DFT results

Crystal & Space group & Functional & Refractive index at long wavelengths & Electronic permittivity & Refractive index at 589 nm & Birefringence at long wavelengths & Birefringence at 589 nm & Onset of direct absorption at 1 per μm [eV] \\
\hline
monoclinic Cu1 F2 I1 Tl1 & P2$_1$/m & r2SCAN shifted to the HSE06 gap & 2.31 & 5.33 & 3.15 & 0.305 & 1.135 & 1.95 \\